Simulation summary

| crystal | space group | functional | remark | static relative permittivity | lab value |
|---|---|---|---|---|---|
| rutile (TiO2) | - | GGA-PBEsol | doubtful | 441.0 | static permittivity = 96 (rutile, 293 K, 1 kHz to 100 MHz) |
| Ba3ZrSn2O9 | P4/mmm | GGA-PBEsol | - | 30.4 | - |